Computed values

## Zn₂ZrSc₂ in P4/mbm, no. 127
r²SCAN results
site-resolved magnetic moment (Sc): 0.12 Bohr magnetons
site-resolved magnetic moment (Zr): 0.36 Bohr magnetons

## Cs2K3TlBr6 in C2/m
r2SCAN+rVV10 results
occupation n_6p per Tl atom: 0.8
occupation n_4p per Br atom: 5.7
VBM-referenced center of mass of the occupied Br 4p partial DOS: -0.97 eV

## YPdSn3 in Cmmm
r²SCAN results
occupation n_5p per Sn atom: 2.7
occupied Sn 5p band center relative to the Fermi level: -3.38 eV

## LiO₃ (lithium ozonide) in Imm2, no. 44
r²SCAN results
K/μ: 1.68
compressional wave velocity: 5.83 km/s
shear sound velocity: 3.36 km/s
vm: 3.73 km/s
Debye temperature: 520 K
minimum lattice thermal conductivity: 1.5 W m⁻¹ K⁻¹

## RhSr₂P in R3m, no. 160
r2SCAN+rVV10 results
average QTAIM atomic volume of Sr: 35.1 Å3
average QTAIM atomic volume of Rh: 25.9 Å3
average QTAIM atomic volume of P: 24.5 Å3

## NdCoSi3 in I4mm
r²SCAN results
compression modulus: 126 GPa

## BaY4Al5 in P4/mmm
r²SCAN results
imaginary dielectric function ε2 (interband only) at 3 eV: 14
imaginary dielectric function ε2 (interband only) at 5 eV: 4.3

## Sc6CO3N2 in C2/m
r²SCAN results
ΔHf: -2.6 eV atom⁻¹

## C₃₀H₃₉N₃O₇ in P1, no. 1
r2SCAN+rVV10 results
occupation n_2p per N atom: 3.6
VBM-referenced center of mass of the occupied N 2p partial DOS: -4.83 eV

## NpSn2Cl8 in C2/m
r2SCAN+rVV10 results
net magnetization: 0.11 T

## CrMgO₃ in P1̄, no. 2
r2SCAN+U results
Curie temperature: 46 K
molecular-field ordering temperature: 110 K
Weiss temperature: 110 K
magnon band width: 61 meV
magnon stiffness: 29 meV Å²
exchange constant A: 0.47 pJ/m

## AuWTi₂ in P4/mmm, no. 123
r²SCAN results
mean atoms-in-molecules (AIM) charge on Ti: 1.30 e
mean atoms-in-molecules (AIM) charge on W: -1.19 e
mean atoms-in-molecules (AIM) charge on Au: -1.40 e